Calculations on LiCu3 [Pm-3m] (+2.4% shear strain between [110] and [001]) with HSE06 hybrid DFT yield a near-Fermi-level density of states (DOS, window half-width ≈ 0.2 eV) of 0.303 states/eV per atom, a ΔE vs. the undeformed cell of 1.173 meV/atom and a tangential stress of 1.401 GPa.
With EAM (force field), we obtain for rhombohedral Ag₂AuNi [R3m] (remark: without LO-TO splitting) an ω_max(Γ) of 210 cm⁻¹.
With r²SCAN+D3(BJ)-ATM, we obtain for Si2SSe3 [C2] a mh* (harmonic average over directions) of 0.962 m₀.
Calculations on triclinic AlGaIn₄P₄Sb₂ [P1] with r2SCAN meta-GGA yield a crystallographic density Dx of 4.815 g cm⁻³, an average nearest-neighbor distance of 2.493 Å, an a-axis lattice constant of 7.301 Å, a lattice parameter b of 7.301 Å, a c of 7.303 Å and a mean distance between the phosphorus site and the 4 closest atoms of 2.513 Å.
Calculations on Nb3W3Mo3MnFe2 [Imm2] with HSE06 hybrid DFT yield a magnetic moment of 0.47 μ_B/atom.
Calculations on MnRuNiAl [F-43m] (+2.25% uniaxial strain along [001]) with r2SCAN meta-GGA (remark: without LO-TO splitting) yield an ω_max(Γ) of 322 cm⁻¹.
Calculations on BaLaZn2Si2 [P-3m1] with r2SCAN meta-GGA yield an E_f of -0.60 eV/atom.
With MS2, we obtain for tetragonal PdSi [P4/nmm] a near-Fermi-level density of states (DOS, window half-width ≈ 0.2 eV) of 0.244 states/eV per atom and an average Fermi velocity of 7.117 10⁵ m/s.